Calculated properties

near-interfacial O_i defect in an a-Al₂O₃/a-InGa₃Zn₂O₈ stack, 1.9 Å into the amorphous InGa3Zn2O8 from interface 1, bonded to 2 Ga + 1 Zn at charge +1, bonded to 1 Ga + 1 In + 1 Zn at charge -2 | r2SCAN (remark: one site in one model; the defect moves or rebonds away from this site; its depth differs with its charge; the same calculation in HSE06 missed its lab check) | effective correlation energy U (charge 0): 0.66 eV
In on Si's site near the interface of amorphous SiO₂ on amorphous InGaZnO₄ (model 2), 0.3 Å into the amorphous SiO2 from interface 1, at a site bonded to 4 O | TASK (remark: one site in one model; includes a wider rearrangement of the stack; involves a charge at which the stack's own anions bond to each other; not converged with the cell's size; the same calculation in HSE06 missed its lab check) | effective correlation energy U (charge 0): 0.79 eV
near-interfacial In_i defect in an a-HfO₂/a-InGaZn₄O₇ stack, 6.0 Å into the amorphous HfO2 from interface 1, bonded to 6 O at charge +3, bonded to 1 Hf + 3 O at charge +1 | HISS (remark: one site in one model; not converged with the cell's size; the same calculation in HSE06 missed its lab check) | effective correlation energy U (charge +2): -0.62 eV
Zn on Hf's site near the interface of amorphous HfO2 on amorphous InGa3Zn2O8, 1.0 Å into the amorphous HfO2 from interface 1, at a site bonded to 5 O | TASK (remark: one site in one model; involves a charge at which the stack's own anions bond to each other; not converged with the cell's size; the same calculation in HSE06 missed its lab check) | effective correlation energy U (charge -1): -0.89 eV
substitutional hafnium on the silicon site in the vicinity of the polar-face 4H-SiC/SiO₂ interface, 2.5 Å into the amorphous SiO2 from interface 2, the C face, (000-1), of 4H-SiC against SiO2, at a site bonded to 1 C + 3 O | HISS (remark: one site in one model; includes a wider rearrangement of the stack; its rebonding leaves an atom further out short of a bond; the same calculation in HSE06 missed its lab check) | effective correlation energy U (charge +1): 2.07 eV | effective correlation energy U (charge 0): -0.58 eV | effective correlation energy U (charge -1): 1.54 eV